First-principles data

Q: What does r2SCAN+rVV10 shifted to the HSE06 gap give for K3Mn2PaSe6 (C2/m)?
A: The refractive index at 589 nm normal to the ab plane is 2.34, the refractive index n_b at 589 nm is 2.71 and the refractive index along the a axis at 589 nm is 2.71.

Task: estimate the r2SCAN+rVV10 shifted to the HSE06 gap result for C23H38N2O (C2, No. 5).
Answer: principal refractive index at 589 nm (axis close to the bc-plane normal) 1.60, refractive index n_b at 589 nm 1.64 and n at 589 nm along the indicatrix axis 8° from the crystallographic c axis 1.64

Q: What does r2SCAN shifted to the HSE06 gap give for RbNa2ZrF8 (P2/m, No. 10)?
A: The n at 589 nm along the indicatrix axis 12° from the crystallographic c axis is 1.38, the refractive index n_b at 589 nm is 1.39 and the refractive index at 589 nm in a direction 13° from the a axis is 1.51.

Q: What does r2SCAN+rVV10 shifted to the HSE06 gap give for K3Ca2PaSe6 (C2/m)?
A: The refractive index at 589 nm normal to the ab plane is 2.23, the refractive index n_b at 589 nm is 2.34 and the refractive index along the a axis at 589 nm is 2.34.

Q: What does r2SCAN+rVV10 shifted to the HSE06 gap give for CsSrGaSe3 (Cmcm, No. 63)?
A: The refractive index along the a axis at 589 nm is 2.38, the refractive index n_b at 589 nm is 2.24 and the index of refraction for c-polarized light (589 nm) is 2.28.

Q: What does r2SCAN+rVV10 shifted to the HSE06 gap give for Pu2Cl5 (C2/c, No. 15)?
A: The refractive index at 589 nm in a direction 10° from the a axis is 1.85, the n at 589 nm along the indicatrix axis 18° from the crystallographic c axis is 2.14 and the refractive index n_b at 589 nm is 2.14.

Task: estimate the r2SCAN+U shifted to the HSE06 gap result for Li5Mn6O12 (P1, No. 1).
Answer: refractive index at 589 nm in a direction 53° from the b axis 1.96, refractive index at 589 nm in a direction 37° from the a axis 2.20 and n at 589 nm along the indicatrix axis 44° from the crystallographic c axis 2.40

Q: What does r2SCAN shifted to the HSE06 gap+SOC give for TlMgTeI (P3m1, No. 156)?
A: The real part of the refractive index at 589 nm with the electric field perpendicular to c is 2.70 and the index of refraction for c-polarized light (589 nm) is 2.83.

Task: estimate the r2SCAN+rVV10 shifted to the HSE06 gap result for KAmGeS4 (P21, No. 4).
Answer: principal refractive index at 589 nm (axis nearly normal to the ab plane) 2.29, refractive index n_b at 589 nm 2.51 and refractive index at 589 nm in a direction 4° from the a axis 2.65

Task: estimate the r2SCAN+U shifted to the HSE06 gap result for SrMn6O11 (Cmc21).
Answer: refractive index along the a axis at 589 nm 3.83, refractive index n_b at 589 nm 4.58 and index of refraction for c-polarized light (589 nm) 3.61

Task: estimate the r2SCAN shifted to the HSE06 gap result for Ga2Ge2O7 (C2/m, No. 12).
Answer: n at 589 nm along the indicatrix axis 25° from the crystallographic c axis 1.83, refractive index n_b at 589 nm 1.83 and refractive index at 589 nm in a direction 13° from the a axis 1.87

Q: What does r2SCAN+rVV10 shifted to the HSE06 gap give for TlAgTeBr6 (P312, No. 149)?
A: The real part of the refractive index at 589 nm with the electric field perpendicular to c is 2.60 and the index of refraction for c-polarized light (589 nm) is 2.55.

Task: estimate the r2SCAN shifted to the HSE06 gap result for LiSr2C3H (P4/mbm, No. 127).
Answer: real part of the refractive index at 589 nm with the electric field perpendicular to c 2.93 and index of refraction for c-polarized light (589 nm) 2.51

Q: What does r2SCAN+U shifted to the HSE06 gap give for Na3Yb2CrO6 (C2/m)?
A: The refractive index at 589 nm normal to the ab plane is 1.72, the refractive index along the a axis at 589 nm is 1.83 and the refractive index n_b at 589 nm is 1.83.

Task: estimate the r2SCAN shifted to the HSE06 gap result for YVRh2Sb2 (Pmn21, No. 31).
Answer: refractive index along the a axis at 589 nm 5.24, refractive index n_b at 589 nm 5.58 and index of refraction for c-polarized light (589 nm) 5.46

Q: What does r2SCAN+rVV10 shifted to the HSE06 gap give for MgGaAlSe4 (I-4)?
A: The real part of the refractive index at 589 nm with the electric field perpendicular to c is 2.48 and the index of refraction for c-polarized light (589 nm) is 2.51.

Task: estimate the r2SCAN shifted to the HSE06 gap result for LaAc4N5 (I4, No. 79).
Answer: real part of the refractive index at 589 nm with the electric field perpendicular to c 2.87 and index of refraction for c-polarized light (589 nm) 2.81

Q: What does r2SCAN shifted to the HSE06 gap give for Li3Sr3La5O12 (Pm, No. 6)?
A: The refractive index at 589 nm in a direction 10° from the a axis is 1.99, the n at 589 nm along the indicatrix axis 10° from the crystallographic c axis is 2.01 and the refractive index n_b at 589 nm is 2.03.

Q: What does r2SCAN+U shifted to the HSE06 gap give for LiNiPaO4 (Imma, No. 74)?
A: The refractive index along the a axis at 589 nm is 1.87, the refractive index n_b at 589 nm is 2.03 and the index of refraction for c-polarized light (589 nm) is 2.03.

Q: What does r2SCAN shifted to the HSE06 gap give for SrLaCuS3 (Pnma, No. 62)?
A: The refractive index along the a axis at 589 nm is 2.76, the refractive index n_b at 589 nm is 2.72 and the index of refraction for c-polarized light (589 nm) is 2.80.

Q: What does r2SCAN+rVV10 shifted to the HSE06 gap give for KLiMgCl4 (P21/m, No. 11)?
A: The refractive index n_b at 589 nm is 1.62, the n at 589 nm along the indicatrix axis 17° from the crystallographic c axis is 1.63 and the refractive index at 589 nm in a direction 29° from the a axis is 1.64.

Q: What does r2SCAN+rVV10 shifted to the HSE06 gap give for BaSr2S3 (P-3m1)?
A: The real part of the refractive index at 589 nm with the electric field perpendicular to c is 2.17 and the index of refraction for c-polarized light (589 nm) is 2.18.

Task: estimate the r2SCAN+rVV10 shifted to the HSE06 gap result for C14H12N2O (P-1).
Answer: refractive index at 589 nm in a direction 11° from the a axis 1.56, refractive index at 589 nm in a direction 28° from the b axis 2.00 and n at 589 nm along the indicatrix axis 31° from the crystallographic c axis 2.17

Q: What does r2SCAN+rVV10 shifted to the HSE06 gap give for BaAgSb (P-6m2, No. 187)?
A: The real part of the refractive index at 589 nm with the electric field perpendicular to c is 5.58 and the index of refraction for c-polarized light (589 nm) is 4.20.